DFT results

m-zirconium(IV) oxide, complex of substitutional F on the O site and substitutional F on the O site (F<sub>O</sub>–F<sub>O</sub>), charge +1, spin 1/2, on the O site with 3 Zr at a mean 2.09 Å and the O site with 3 Zr at a mean 2.09 Å, about C1 symmetry, nucleus: O with 4 Zr at 2.13 to 2.30 Å, 2.13 Å from the atom with the most spin
functional: PBEsol on HSE06 geometries
isotropic ¹⁷O hyperfine constant A<sub>iso</sub>: 1.98 MHz
axial component of the ¹⁷O hyperfine tensor, (A∥ − A<sub>iso</sub>)/2: -6.30 MHz
nuclear quadrupole coupling constant of ¹⁷O: 0.45 MHz
net unpaired spin inside the atomic Voronoi polyhedron: 0.071 electrons

HfSiO4 in I41/amd, Ni on Hf's site, charge 0, spin 1, about C1 symmetry, nucleus: O with 1 Si at 1.63 Å, 1 Hf at 2.06 Å and 1 Ni at 2.14 Å, 2.14 Å from the atom with the most spin
functional: PBEsol on HSE06 geometries
isotropic ¹⁷O hyperfine constant A<sub>iso</sub>: -18.3 MHz
axial component of the ¹⁷O hyperfine tensor, (A∥ − A<sub>iso</sub>)/2: -5.36 MHz
net unpaired spin inside the atomic Voronoi polyhedron: 0.056 electrons